Computed values

methylated amorphous SiO2 (a model of SiOCH), with 2.8 Si-CH3 and 1.4 OH per nm², reaction O-H* + butanal → O-(butanal·H)*, 1.45 nm² cell by r²SCAN+rVV10 (remark: this method missed its lab check on barriers; one patch of a glass that a learned potential made; the slab may have a lower form) => activation barrier from the adsorbed state 1.69 eV, TS energy relative to separated reactants 0.85 eV
amorphous InGaZnO4 quenched at 270 K/ps, In atom (bonded to 6 O; 2.92 Å from the defect) at interstitial H (charge +1; as a hydroxyl; nearest metals Zn at 2.6 Å, Zn at 2.6 Å, Zn at 2.7 Å, In at 2.9 Å and Ga at 3.1 Å) by HSE06 on r²SCAN geometries (remark: such values missed their lab check, which had only other elements; a learned potential made the glass) => C_Q(¹¹⁵In) 325 MHz
dissociative attachment of a free electron to O2CH (gas phase, products CO2⁻ and H), parent molecule: the neutral radical of the formato ligand by B2GP-PLYP-D3(BJ)//ωB97X-D3(BJ) (remark: not checked against measurements) => thermodynamic threshold (T = 0 K) -0.20 eV
tungsten in Im-3m, no. 229, (4 3 -1) face, non-reconstructed, misoriented from the (110) plane by DFT (PBEsol) (remark: not checked against measurements) => WF 4.64 eV
polar orthorhombic (Pca21) HfO2 with La on 6.25% of the cation sites and compensating vacancies on 1.56% of the O sites, stress-free, one quasi-random Hf30La2O63 cell, single domain, axis 1 the long one and 3 along the polarization as counted from fluorite by r²SCAN+rVV10 (remark: not checked against measurements) => e33 -1.46 C/m2, e31 -1.62 C/m2, e32 -1.53 C/m2, e15 -0.29 C/m2, e24 0.58 C/m2
HfCl4 on OH/H-terminated GaN(10-10), one OH per top Ga and one H per top N, molecular adsorbate, areal density 1.01 nm⁻² by r²SCAN+rVV10 (remark: not checked against measurements) => adsorption energy, negative when adsorption is favourable -2.54 eV
bare Pt(111), inhibitor layer of ethanol (bound by EtOH → C2H5O* + ½ H2), 1.67 nm² cell, 0.6 molecules per nm² by r²SCAN+rVV10 => fractional surface coverage by the molecules' van der Waals spheres 0.13, maximum pinhole diameter 10.5 Å, mean height of the topmost atoms of the molecules above the surface 4.1 Å
reaction CO* → C* + O* on Rh(111) precovered with 4.0 CHC per nm², in-plane cell area 1.01 nm² by harmonic transition-state theory on r²SCAN+rVV10//rev-vdW-DF2 (remark: the same calculation in rev-vdW-DF2 missed its lab check on clean surfaces' barriers; the surface itself rearranges; the layer rearranges into a lower form than its reference; the barrier may be too high, as the path starts above the reactants' lowest state; the layer rearranges into a higher form than its reference, and a lower one may exist; the slab's lower magnetic state isn't used) => base-10 logarithm of the per-site reverse rate constant in s⁻¹ at 300 °C and unit coverages -4.1